DFT results

Within harmonic transition-state theory on RPBE//rev-vdW-DF2, the reaction Ru(C2H5)Cp(CO)2* + O* → Ru(C2H5)(CO)2* + cyclo[CH(O)CHCHCHCH]* on Ru(0001) precovered with 5.0 O per nm² (slab cell with a surface area of 1.59 nm²) (remark: the barrier may be too high, as the path starts above the reactants' lowest state; only an estimate, as no saddle converged; may be too fast, as any rise to the separated fragments isn't counted) is found to have a log10 k_fwd (s⁻¹ per site, unit coverages) at 200 °C of -9.7, a log10 k_fwd (s⁻¹ per site, unit coverages) at 300 °C of -5.5 and a log10 k_fwd (s⁻¹ per site, unit coverages) at 400 °C of -2.6.

the reaction SiClI2* → SiI2* + Cl* on Ni/Si-terminated NiSi(010) (axes b < a < c) was studied in harmonic transition-state theory on rev-vdW-DF2 (remark: this method missed its lab check on barriers), where its log₁₀ of the forward rate constant kf (s⁻¹) at 200 °C equals 8.6, its log₁₀ of the forward rate constant kf (s⁻¹) at 300 °C equals 9.3, its log₁₀ of the forward rate constant kf (s⁻¹) at 400 °C equals 9.8 and its log10 of the reverse rate constant in s⁻¹ at 300 °C, per site at unit coverages equals 2.1.

Within harmonic transition-state theory on r2SCAN+rVV10//rev-vdW-DF2, the reaction Cu(CF3C(O)CC(CF3)O)(cod)* → Cu(cod)* + CF3C(O)CC(CF3)O* on Al/Cu-terminated θ-CuAl2(101) (cod: 1,5-cyclooctadiene) (remark: the same calculation in rev-vdW-DF2 missed its lab check on barriers; the saddle has no imaginary mode on a rigid slab) is found to have a log₁₀ of the forward rate constant kf (s⁻¹) at 200 °C of 9.8, a log₁₀ of the forward rate constant kf (s⁻¹) at 300 °C of 10.3, a log₁₀ of the forward rate constant kf (s⁻¹) at 400 °C of 10.6 and a log10 of the reverse rate constant in s⁻¹ at 300 °C, per site at unit coverages of 1.0.

the loss of one I atom from adsorbed SiH2I2 to the Co/Si-terminated CoSi2(110) surface, leaving SiH2I* and I* was studied in harmonic transition-state theory on r2SCAN+rVV10//rev-vdW-DF2 (remark: the same calculation in rev-vdW-DF2 missed its lab check on barriers; it probably has a faster way to split), where its log₁₀ of the forward rate constant kf (s⁻¹) at 200 °C equals 9.3, its log₁₀ of the forward rate constant kf (s⁻¹) at 300 °C equals 9.9, its log₁₀ of the forward rate constant kf (s⁻¹) at 400 °C equals 10.3, its log10 of the reverse rate constant in s⁻¹ at 300 °C, per site at unit coverages equals -2.4 and its log10 of the reaction probability per gas-surface collision at 300 °C equals 0.0.

the elementary step C2H4* → CH2CH* + H* on the Al/Cu-terminated η2-CuAl(001) surface, with cell axes ordered b < c < a was studied in harmonic transition-state theory on rev-vdW-DF2 (remark: this method missed its lab check on barriers), where its log₁₀ of the forward rate constant kf (s⁻¹) at 200 °C equals 0.4, its log₁₀ of the forward rate constant kf (s⁻¹) at 300 °C equals 2.6, its log₁₀ of the forward rate constant kf (s⁻¹) at 400 °C equals 4.2, its log10 of the reverse rate constant in s⁻¹ at 300 °C, per site at unit coverages equals 8.8 and its log10 of the reaction probability per gas-surface collision at 300 °C equals -2.4.

SiH(CH3)3* → SiH(CH3)2* + CH3* on Mo(110) precovered with 10.7 Si atoms/nm² (slab cell with a surface area of 1.12 nm²) was studied in harmonic transition-state theory on RPBE//rev-vdW-DF2 (remark: may be too fast, as any rise to the separated fragments isn't counted; the reactant is unbound in this method, so this means little), where its log₁₀ of the forward rate constant kf (s⁻¹) at 200 °C equals -4.2, its log₁₀ of the forward rate constant kf (s⁻¹) at 300 °C equals -1.4 and its log₁₀ of the forward rate constant kf (s⁻¹) at 400 °C equals 0.6.

the reaction Ti(CH3)2Cp2* + H* → Ti(CH3)2(Cp)* + CpH* on Si-terminated TiSi(210) (axes b < c < a) was studied in harmonic transition-state theory on r2SCAN+rVV10//rev-vdW-DF2 (remark: the same calculation in rev-vdW-DF2 missed its lab check on barriers; the path may rise further; only an estimate, as no saddle converged), where its log10 k_fwd (s⁻¹ per site, unit coverages) at 200 °C equals -2.2, its log10 k_fwd (s⁻¹ per site, unit coverages) at 300 °C equals 0.5, its log10 k_fwd (s⁻¹ per site, unit coverages) at 400 °C equals 2.4 and its log10 of the reverse rate constant in s⁻¹ at 300 °C, per site at unit coverages equals -1.6.

Within harmonic transition-state theory on rev-vdW-DF2, the reaction Ti(CH3)2Cp2* → Ti(CH3)2(Cp)* + (Cp)* on N/Ti-terminated TiN(100) (remark: this method missed its lab check on barriers; DFT didn't follow the whole path) is found to have a log₁₀ of the forward rate constant kf (s⁻¹) at 200 °C of 0.2, a log₁₀ of the forward rate constant kf (s⁻¹) at 300 °C of 2.4, a log₁₀ of the forward rate constant kf (s⁻¹) at 400 °C of 4.0, a log10 of the reverse rate constant in s⁻¹ at 300 °C, per site at unit coverages of -8.1 and a log10 of the reaction probability per gas-surface collision at 300 °C of -7.6.

the reaction TaH3(cyclo[CCHCHCHCH])(Cp)* → TaH3(Cp)* + cyclo[CCHCHCHCH]* on N-terminated ε-TaN(10-11) was studied in harmonic transition-state theory on RPBE//rev-vdW-DF2 (remark: an adsorbate's ring lies on the surface, and has nearly left its metal; the saddle has no imaginary mode on a rigid slab; the barrier may be too low, as DFT didn't follow the whole path), where its log₁₀ of the forward rate constant kf (s⁻¹) at 200 °C equals 5.4, its log₁₀ of the forward rate constant kf (s⁻¹) at 300 °C equals 6.9 and its log₁₀ of the forward rate constant kf (s⁻¹) at 400 °C equals 8.0.

the elementary step Si3H8(ads) → SiH3SiH2SiH2(ads) + H(ads) on CsCl-structured RuSi(110) terminated by both Ru and Si, at CO precoverage of 6.2 nm⁻² (slab cell with a surface area of 0.97 nm²) was studied in harmonic transition-state theory on rev-vdW-DF2 (remark: this method missed its lab check on clean surfaces' barriers; it may split as it lands), where its log₁₀ of the forward rate constant kf (s⁻¹) at 200 °C equals 6.6, its log₁₀ of the forward rate constant kf (s⁻¹) at 300 °C equals 7.7 and its log₁₀ of the forward rate constant kf (s⁻¹) at 400 °C equals 8.5.

Within harmonic transition-state theory on rev-vdW-DF2, the reaction Ir(MeCp)(cod)* → Ir(cyclo[CCH2CH2CHCHCH2CH2CH])(MeCp)* + H* on Ir(211) precovered with 7.7 NH per nm² (1.82 nm² cell, cod: 1,5-cyclooctadiene) (remark: this method missed its lab check on clean surfaces' barriers; DFT didn't follow the whole path; may be too fast, as any rise to the separated fragments isn't counted) is found to have a log₁₀ of the forward rate constant kf (s⁻¹) at 200 °C of 1.4, a log₁₀ of the forward rate constant kf (s⁻¹) at 300 °C of 2.7 and a log₁₀ of the forward rate constant kf (s⁻¹) at 400 °C of 3.6.

the surface reaction AlCl3* → AlCl2* + Cl* on the (110) face of NiAl with mixed Al–Ni termination and 2.4 preadsorbed OCH(CH3)CH2N(CH3)2 per nm² (1.64 nm² cell, dmap: 1-dimethylamino-2-propoxide) was studied in harmonic transition-state theory on rev-vdW-DF2 (remark: this method missed its lab check on clean surfaces' barriers; the layer has a lower arrangement that the search missed; the saddle has no imaginary mode on a rigid slab; the layer rearranges into a higher form than its reference, and a lower one may exist; may be too fast, as any rise to the separated fragments isn't counted), where its log₁₀ of the forward rate constant kf (s⁻¹) at 200 °C equals 11.9, its log₁₀ of the forward rate constant kf (s⁻¹) at 300 °C equals 12.0 and its log₁₀ of the forward rate constant kf (s⁻¹) at 400 °C equals 12.1.